Task: estimate the PBEsol result for carbon atoms randomly occupying molybdenum lattice sites in Mo3Si (Pm-3n) (defect-to-lattice-site ratio 6.2:100, corresponding to 8% of the molybdenum positions) (remark: many defects may have changed form on relaxing).
Answer: typical nearest-neighbour C–C separation 3.35 angstrom, typical distance d(C–Si) to the closest Si atom 2.00 angstrom, typical distance d(C–Mo) to the closest Mo atom 2.16 angstrom, typical nearest-neighbour Si–Si separation 4.06 angstrom, typical distance d(Si–Mo) to the closest Mo atom 2.59 angstrom and typical nearest-neighbour Mo–Mo separation 2.44 angstrom

Q: What does r2SCAN+rVV10 give for Si2Cl6 adsorbed on aminated monoclinic HfO2(001), with 3.8 bridging NH2 and 3.8 bridging OH per nm² (coverage 0.95 per nm², intact) (remark: the surface is metastable, as it has a lower form)?
A: The net atoms-in-molecules (Bader) charge on the adsorbate is 0.05 e and the adsorption-induced vacuum level shift is 1.07 eV.

Q: What does DD-r2SCAN give for the C_{N}-Vac_{N} associate in beta-Si3N4 (on N bonded to 3 Si at 1.73 Å on average and N bonded to 3 Si at 1.74 Å on average, magnetization 1 μB per cell at charge +1 and 0 μB per cell at charge 0, not the lowest-energy form at charge +1) (remark: one charge is never the lowest (negative U); such values missed their lab check)?
A: The E_rel (q = +1, from the q = 0 geometry) is 1.04 eV and the E_rel (q = 0, from the q = +1 geometry) is 1.11 eV.

Task: estimate the r2SCAN on HSE06 geometries result for Rh_{Ga} in monoclinic Ga2O3 (charge +2, spin 1, on the Ga site with 6 O at a mean 2.00 Å, about Cs symmetry, nucleus: O with 1 Rh at 1.91 Å and 2 Ga at 1.91 Å, 1.91 Å from the atom with the most spin) (remark: in a test radical the isotropic part was over 25% off the all-electron value).
Answer: ¹⁷O A_iso -15.9 MHz and anisotropic ¹⁷O hyperfine coupling constant b (A∥ = a + 2b) -13.3 MHz

Q: What does r2SCAN+rVV10 give for the band of the bend of OH bonded to Hf and Si (one mode per cell) at the reacting site after the step O-HfCl3* + iPrOH → O-HfCl2(OiPr)* + HCl (earlier: HfCl4 binds at O-H and loses Cl as HCl) on α-cristobalite SiO2(101) with 4.9 single silanols per nm² (1.6 nm² cell) (remark: not checked against measurements; the product may have lower forms)?
A: The IIR per cell (E ⊥ surface) is 140 km/mol.

Task: estimate the TASK on r2SCAN geometries result for SiGe (F-43m) with Be on 3.12% of the Si sites (7.3×10²⁰ cm⁻³) (ordered alloy, periodic array of neutral dopants, at the undoped r2SCAN lattice, no spin-orbit coupling) (remark: the same calculation in HSE06 missed its lab check).
Answer: optical effective mass m*_opt (undoped host, rigid bands, same hole concentration) 0.321 m₀ and unscreened plasma frequency ħω_p (rigid-band model of the undoped host, same hole density) 2.51 eV

Task: estimate the HSE06 result for the P_{Ge}-P_{Si} associate in zinc-blende SiGe (an ordered alloy, charge +1, spin 1/2, about C3v symmetry, nucleus: Si with 4 Ge at 2.39 to 2.40 Å, 3.87 Å from the atom with the most spin, mean of 3 alike) (remark: rough, as it's sensitive to the k-mesh; the isotropic part lacks core polarization).
Answer: isotropic ²⁹Si hyperfine parameter A_iso -20.6 MHz and axial component b of the ²⁹Si hyperfine tensor (A∥ = a + 2b) -1.68 MHz

Task: estimate the r2SCAN+rVV10 result for Hf(NMe2)4 adsorbed on fluorinated rutile GeO2(110), with 5.6 terminal F and 5.6 bridging F per nm² (not dissociated, surface concentration 0.93E14 cm-2) (remark: the gap nearly closes, so it's sensitive to the cell and method; a lower structure may have been missed).
Answer: adsorption energy contribution from nonlocal vdW correlation -0.92 eV

Task: estimate the r²SCAN result for Mo solute in TiSi2 (Cmcm) (element-rich limits at μi = μi(pure element) or where a vacancy formation energy reaches zero, other compounds neglected) (remark: not checked against measurements).
Answer: equilibrium Ea for interstitial diffusion from the ground-state site, Ti-rich 5.25 eV and equilibrium Ea for interstitial diffusion from the ground-state site, Si-rich 6.17 eV

Q: What does ωB97M-V//ωB97X-D3(BJ) give for the gas-phase silylation RuCl4 + Si2Cl6 → Ru(SiCl3)Cl3 + SiCl4 (remark: not checked against measurements; a ground state's spin is unsure)?
A: The reaction enthalpy ΔHr (298 K) is -143.7 kJ/mol, the reaction Gibbs energy ΔrG at 100 °C and 1 bar is -140.2 kJ/mol, the reaction Gibbs energy ΔrG at 200 °C and 1 bar is -139.9 kJ/mol, the reaction Gibbs energy ΔrG at 300 °C and 1 bar is -139.8 kJ/mol and the reaction Gibbs energy ΔrG at 400 °C and 1 bar is -139.7 kJ/mol.

Task: estimate the harmonic transition-state theory on optB88-vdW//rev-vdW-DF2 result for the elementary step BH2F* + * → BHF* + H* on Rh(100) (remark: the same calculation in rev-vdW-DF2 missed its lab check on barriers; no saddle, as the path falls straight to the products; further bonds break past the saddle).
Answer: log10 of the forward rate constant in s⁻¹ at 200 °C 12.2, log10 of the forward rate constant in s⁻¹ at 300 °C 12.2, log10 of the forward rate constant in s⁻¹ at 400 °C 12.2, log10 kb (s⁻¹ per site, unit coverages) at 300 °C 1.9 and log10 of the probability of reaction per surface impingement from the gas at 300 °C -0.5

Q: What does one-shot HSE06 on r2SCAN+rVV10 orbitals and geometries give for a substrate-free Hf0.5Zr0.5O2 film 8 cation layers thick, cut parallel to the (001) plane of the tetragonal P42/nmc crystal (Miller indices referred to a 3.6 × 3.6 × 5.2 Å cell, alternating Hf and Zr planes, 2 O each replaced by 2 F per surface per 26 Å² cell) (remark: not checked against measurements; it may have no barrier to the lower form; only metastable; the k-mesh can miss a band edge)?
A: The depth of the bulk conduction band minimum below the higher of the two surface vacuum levels is 3.48 eV and the EA (bulk band edge, lower-vacuum-level surface) is 3.44 eV.